Calculated properties

At the TM level, tetragonal LaAuGa₆ (space group P4/mmm, tetragonal) (under an applied pressure of 10 GPa) (remark: doubtful: the cell isn't fully relaxed) shows a mean atomic volume of 17.6 Å³ per atom.